First-principles data

K₃TbGe₃O₁₀H₂ (space group Pnma) was studied in r²SCAN, where its Ge 4p orbital occupancy per atom equals 1.0, its occupied Ge 4p band center relative to the valence band maximum equals -3.37 eV, its O 2p orbital occupancy per atom equals 5.0, its occupied O 2p band center relative to the valence band maximum equals -1.71 eV, its H 1s orbital occupancy per atom equals 0.3 and its occupied H 1s band center relative to the valence band maximum equals -5.61 eV. Within HSE, NbZrO₄ (space group I4₁md) is found to have a theoretical minimum direct band gap of 0.88 eV. ordered Zr₀.₅Ti₀.₅Rh₃ (space group P6₃/mmc) was studied in r²SCAN, where its spectral reflectance R(λ) at 450 nm equals 62 %, its spectral reflectance R(λ) at 550 nm equals 61 %, its spectral reflectance R(λ) at 633 nm equals 59 % and its spectral reflectance R(λ) at 650 nm equals 58 %. Within r²SCAN, SrPt5Ga2 (space group Immm) is found to have an average interband ε₂ between 800 and 2500 nm of 28. PuTb₆O₁₂ (space group R3̄) was studied in r²SCAN, where its formation enthalpy equals -3.69 eV per atom. Within r²SCAN, ordered Mg₀.₂Zn₀.₈S (space group P3m1) is found to have an in-plane (ab) electron effective mass of 0.22 m_e and an electron effective mass along c of 0.23 m_e. AgMgVO4 (space group Pnma) was studied in r²SCAN, where its elastic stiffness constant C44 equals 29.2 GPa, its elastic stiffness constant C55 equals 48.8 GPa and its elastic stiffness constant C66 equals 39.7 GPa. Within HSE, CrNi3Sb4 (space group P-3m1) is found to have a theoretical band gap of 0.00 eV. SiBPN4 (space group R3) was studied in r²SCAN, where its formation enthalpy equals -0.96 eV per atom. Y3Pd3Ga8 (space group C2/m) was studied in r²SCAN, where its ρ × λ (worst axis) equals 37.4 ×10⁻¹⁶ Ω m². NbVIr2Ge2 (space group Pm) was studied in r²SCAN, where its nearest-neighbour V–Ir distance equals 2.49 Å, its nearest-neighbour Ir–Ge distance equals 2.50 Å and its nearest-neighbour Nb–Ir distance equals 2.56 Å. InIrZr₂ (space group P4/mmm) was studied in r²SCAN, where its partial DOS of Zr 4d states at E_F per eV and Zr atom equals 0.80, its partial DOS of Ir 5d states at E_F per eV and Ir atom equals 0.26, its partial DOS of In 5s states at E_F per eV and In atom equals 0.017 and its partial DOS of In 5p states at E_F per eV and In atom equals 0.17.